[HISS] 4H-silicon carbide, Ti_Si-Mg_Si associate, Si(k) and Si(k) sites, total magnetization 1 μ_B (q = -1) and 0 μ_B (q = -2) (remark: such values missed their lab check): relaxation energy in charge state -1, from the equilibrium geometry of charge state -2 = 0.45 eV, dimensionless Huang–Rhys coupling constant S for the defect relaxing in charge state -1 from its charge -2 geometry = 6.3, effective phonon energy ħΩ in charge state -1, along the -1/-2 configuration coordinate = 65 meV, relaxation energy in charge state -2, from the equilibrium geometry of charge state -1 = 0.50 eV, dimensionless Huang–Rhys coupling constant S for the defect relaxing in charge state -2 from its charge -1 geometry = 6.6, effective phonon energy ħΩ in charge state -2, along the -1/-2 configuration coordinate = 71 meV
[HSE06 on r²SCAN geometries] amorphous In-Ga-Zn oxide (In:Ga:Zn = 3:1:1), O atom (bonded to 3 In, 1 Ga and 1 Zn; 3.43 Å from the defect) at an O vacancy holding one H (charge -1; as H on metal; the missing O was bonded to 4 In; nearest metals In at 2.1 Å, In at 2.1 Å, In at 2.5 Å, In at 2.6 Å and In at 2.8 Å) (remark: such values missed their lab check; a learned potential made the glass; it may ionize in a larger cell; metals trap two of the electrons, and in HSE06 such forms are almost never as stable as charge +1): ¹⁷O C_Q = 1.61 MHz
[HSE06-D3(BJ)//r²SCAN+rVV10] β-Si3N4(0001) surface with 6.0 NH2/nm² and 6.0 NH/nm², reaction N-H* + N-Zr(NMe2)3* → (N)2Zr(NMe2)2* + HNMe2 (later ligand exchange; following N-H* + Zr(NMe2)4 → N-Zr(NMe2)3* + HNMe2; the grafted Zr is bonded to one NH and one NH2 of the surface), 1.50 nm² supercell (remark: not checked against measurements): best-site reaction energy to the separated products = 0.34 eV
[r²SCAN+rVV10] initially bare Rh(111), after adsorbing 8.0 Br per nm², 0.75 nm² cell (remark: r2SCAN+rVV10's magnetism here may be an artefact; this method missed its lab check on level shifts): Φ = 5.33 eV, work function shift with respect to the unmodified surface = 0.09 eV
[B3LYP-D4/C-PCM] third transition state in the aqueous cleavage of the Si-Si bond of Si(OH)2-Si on an edge of a ten-atom cage cut from silicon and capped with H, as on a (100) face (a cluster model of silicon) by water (helped by H3PO4), 3 further explicit waters, etchant at 1 mol/L, associative path; at this point: H transfer: length of the Si–Si bond to the leaving group = 4.449 Å, magnitude of the imaginary frequency ν‡ = 706 1/cm
[HSE06 on r²SCAN geometries] amorphous In-Ga-Zn oxide (In:Ga:Zn = 2:1:1), O atom (bonded to 3 In and 1 Zn at 2.07 to 2.20 Å), defect-free, quenched sample 8 (remark: such values missed their lab check; a learned potential made the glass): ¹⁷O C_Q = -1.98 MHz
[HSE06 band edges on the r²SCAN+rVV10 line-up] (001)-oriented ferroelectric KNbO3 film (P4mm) sandwiched between short-circuited TiN(001) electrodes, 16 cation planes thick, ending in NbO2 below and KO above, rock-salt TiN strained to fit the film, started as one domain, polarized toward the top interface, polarity named as it started (remark: this method missed its lab check; the electrode is strained by up to 6.0%; the film split into two opposed domains, so its polarization and field are only means; carriers spilled into the film in r2SCAN+rVV10, so barriers and fields reflect a pinned band edge, not the interface; rough, as the potential in the film isn't linear): φBn at the interface where P points from the electrode into the film = -0.09 eV, electron SBH at the interface on the head side of the polarization vector = -0.39 eV, hole SBH at the interface on the tail side of the polarization vector = 2.94 eV, p-type SBH (polarization into the interface) = 3.25 eV
[r²SCAN on HSE06 geometries] diamond (carbon), Pd_C, charge 0, spin 1, about C3v symmetry, nucleus: C with 4 C at 1.54 to 1.56 Å, 2.95 Å from the atom with the most spin, mean of 3 alike (remark: in a test radical the isotropic part was over 25% off the all-electron value): isotropic ¹³C hyperfine coupling constant = 8.77 MHz, dipolar ¹³C hyperfine coupling constant T (A∥ = a_iso + 2T) = -0.58 MHz
[HSE06 on r²SCAN geometries] a-In–Ga–Zn–O with cation ratio In:Ga:Zn = 1:3:6, O atom (bonded to 2 Ga and 1 Zn; 3.61 Å from the defect) at interstitial H (charge +1; as a hydroxyl; nearest metals Zn at 2.5 Å, Ga at 2.7 Å, In at 2.8 Å, Zn at 3.0 Å and Zn at 3.1 Å) (remark: such values missed their lab check; a learned potential made the glass): ¹⁷O C_Q = 6.09 MHz
[DFT-r2SCAN] amorphous In-Zn mixed oxide with a molar In-to-Zn ratio of 5:1, O atom (bonded to 4 In at 2.08 to 2.24 Å), undefected host, quenched structure no. 3 (remark: such values missed their lab check; a learned potential made the glass): ¹⁷O C_Q = 1.08 MHz, quadrupolar asymmetry = 0.77
[r²SCAN on HSE06 geometries] alpha-quartz silica [P3_221, no. 154], Zr_Si-N_O associate, charge +2, spin 1/2, about C1 symmetry, nucleus: Si with 4 O at 1.58 to 1.74 Å, 2.74 Å from the atom with the most spin: ∫(ρ↑ − ρ↓) dV over the atom's Voronoi cell = 0.003 electrons
[r²SCAN+rVV10] (110) surface of CuCl, ligand transfer Cl* + SiI(CH3)3 → I* + SiCl(CH3)3, which hands I to a top Cu atom (originally bonded to 3 Cl), 1.60 nm² surface cell (remark: this method missed its lab check on barriers; the whole slab distorted, so it may not be the real surface): energy barrier from the adsorbed state = 1.07 eV, transition-state energy relative to the separated reactants = 0.31 eV, reverse activation barrier relative to the adsorbed products = 1.06 eV, overall activation energy with desorption included, taken as the largest climb from any state to a later one = 1.07 eV
[HSE06 on r²SCAN geometries] amorphous In-Zn mixed oxide with a molar In-to-Zn ratio of 2:1, Zn atom (bonded to 4 O at 1.91 to 1.98 Å), undefected host, quenched structure no. 6 (remark: such values missed their lab check; a learned potential made the glass): ⁶⁷Zn NMR quadrupolar coupling parameter C_Q = 22.5 MHz
[r²SCAN molecular dynamics] fluorinated monoclinic HfO2(-111), with 18.3 F per nm², then modified (O replaced by 2 F: 2.3 per nm²), recoil ejection of HfF from the surface, kick along the outward normal to the group HfF as a whole, which has 4 Hf-F and 1 Hf-O bonds to the surface and whose Hf lies 2.01 Å below the highest atom, 1.31 nm² cell at 0 K (remark: not checked against measurements; may be off, as the trajectory didn't conserve energy well; the threshold for a recoil of one of its atoms alone could be quite different): ejection threshold energy, Hf leaving as HfF3 = 11.8 eV
[PBEsol on r²SCAN+rVV10 geometries] isolated ZnO(0001) slab of 10 cation planes built from the P6_3mc wurtzite phase, (2×2) surface cell of 36 Å², F⁻ added to the positive face and H⁺ to the negative face, 2 of each (remark: not checked against measurements; sensitive to the arrangement of H): E_vac at the face with positive polarisation charge referenced to E_vac at the face with negative polarisation charge = 2.47 eV
[transition-state theory with Eckart tunneling on r²SCAN-D4//ωB97X-D3(BJ)] the gas-phase silylation Ni(dmap)2 + Si2H6 → Ni(SiH3)(dmap) + SiH3OCH(CH2N(CH3)2)(CH3), dmap: 1-dimethylamino-2-propoxide (remark: not checked against measurements; part of the path wasn't followed, so the barrier may be higher; needs a change of spin, so may be far slower; another path, which needs no crossing of spins, may set the rate): log10 of the high-pressure rate constant k∞ (cm³ molecule⁻¹ s⁻¹) on the triplet potential energy surface at T = 100 °C = -19.5, log10 of the high-pressure rate constant k∞ (cm³ molecule⁻¹ s⁻¹) on the triplet potential energy surface at T = 200 °C = -18.5, log10 of the high-pressure rate constant k∞ (cm³ molecule⁻¹ s⁻¹) on the triplet potential energy surface at T = 300 °C = -17.9, log10 of the high-pressure rate constant k∞ (cm³ molecule⁻¹ s⁻¹) on the triplet potential energy surface at T = 400 °C = -17.4